Compound & Space group & Theory & Remark & Result \\
\hline
Ba2ZrPdO6 (barium zirconium palladium oxide) & Fm-3m & HSE06 hybrid DFT & doubtful & hole mass (harmonic mean over directions) 2.926 m_e \\
AlIn2Se2S2 & C2/m & PET-OMat-S (machine-learned potential) & - & bulk modulus 47 GPa \\